Computed values

YSeH (space group P-6m2), +2.4% uniaxial strain along [11-20], other dimensions held
functional: PBE0@PBE
calculated bandgap energy: 2.78 eV

ZrCoSb (space group F-43m), on the lattice of TiCoSb
functional: WC
magnetic moment per atom: 0.00 μB/atom